Computed values

r2SCAN+rVV10 run on bilayer of GaSe-type Ga2SSe (S-Ga-Ga-Se from the bottom) on H-MoTe2 with its upper layer shifted 5/12 of the cell's long diagonal from AbA AccA stacking, sites lettered from the bottom, anions in capitals, strained to a common lattice, AbA BaaB is at 1/3 (remark: not checked against measurements) finished: energy relative to AbA BaaB stacking = 9.31 meV per unit cell, d_int (distance between the layers' facing atomic planes) = 3.459 angstrom, electrostatic potential jump from the vacuum below to the vacuum above = 244.6 mV